Calculated properties

- ScHf5 in P-62m, at 2 GPa: PBE a-axis length 5.530 Å, c lattice constant 5.016 Å, ρ 11.72 g/cm^3, mean nearest-neighbour (NN) spacing 3.108 Å, smallest first-neighbour distance of hafnium 3.104 Å, distance from Hf to its farthest first-shell neighbor 3.246 Å
- Gd2Au2GaP in P-6m2, No. 187: PBEsol a-axis length 4.315 Å, c lattice constant 7.635 Å, ρ 10.91 g/cm^3, mean nearest-neighbour (NN) spacing 2.701 Å, smallest first-neighbour distance of gallium 2.491 Å, distance from Ga to its farthest first-shell neighbor 2.491 Å
- ordered GeS0.5Se0.5 in P2_1/m, No. 11, +2.4% (001) biaxial strain: rev-vdW-DF2 a-axis length 4.461 Å, b lattice parameter 3.884 Å, c lattice constant 10.67 Å, ρ 4.603 g/cm^3, mean nearest-neighbour (NN) spacing 2.496 Å, smallest first-neighbour distance of germanium 2.441 Å
- ScTiN2 in P4/mmm, No. 123, ordering with P4/mmm symmetry, 67% of pairs unlike: PBE a-axis length 3.094 Å, c lattice constant 13.07 Å, ρ 4.810 g/cm^3, mean nearest-neighbour (NN) spacing 2.179 Å